crystal, space group, system, method, remark, result
Nb3Si2, "P4/mbm, No. 127", -1.6% biaxial strain in the (100) plane, LAK, -, density of states within about 0.2 eV of the Fermi level 0.598 states/eV per atom
TiMo2SiN2, "P4mm, No. 99", -, PBEsol, -, formation energy -0.38 eV/atom
ZnTl3AsSe4, "P1, No. 1", +0.5% biaxial strain in the (001) plane, CHGNet 0.3.0 (machine-learned potential), doubtful: it relaxed to a cell whose proportions differ from the given one's by over 8%, "energy relative to the unstrained cell -0.001 meV/atom; mean in-plane stress, positive in tension 0.052 GPa"
carbon diselenide, "Pbcn, No. 60", at 2 GPa, DD-RSH-CAM, -, computed smallest direct gap 3.171 eV
SbNiF6, "R-3, No. 148", at 6 GPa, HSE06, -, net magnetic moment 0.13 μB/atom
B2CSe, "I-42d, No. 122", -, mBEEF, -, volume 9.7 Å³/atom
In2Ga2BAs5, "Cm, No. 8", -1% uniaxial strain along [100], HSE06, -, computed band gap 0.89 eV
YHCl2, "P6_3/mmc, No. 194", -, LDA, -, hole mass (harmonic mean over directions) 1.639 m_e